Crystal & Symmetry & Case & Method & Remark & Resistivity at 300 K [μΩ cm] & experimental value \\
\hline
MoAl2 & Cmcm, orthorhombic & - & DFT-PBEsol & doubtful & 44.2 & MoAl2 (phase not stated): resistivity = 241 μΩ cm (293 K) \\
In2AlNSb2 & P3m1 & at 2 GPa & DFT-r2SCAN & doubtful & 91.5 & - \\